Calculated properties

compound & method & remark & sample-to-sample σ of the diffusion activation energy E$_a$(D), charge +1, temperature range 100–400 °C [eV] \\
\hline
H interstitial in 3:1:2 (In:Hf:Zn) amorphous In-Hf-Zn oxide & HSE06 (relaxed in HSE06) + transition-state theory with r2SCAN prefactors & a learned potential made the glass; the activation energy is too high, to judge by measurements on In-Ga-Zn oxides & 0.20 \\